Calculated properties

compound  symmetry  system  functional  N(E) within ~0.2 eV of E_F [states/eV per atom]
IrCuAl3  P3m1, no. 156  (10-10) biaxial strain, ε = -3.6%  LAK  0.199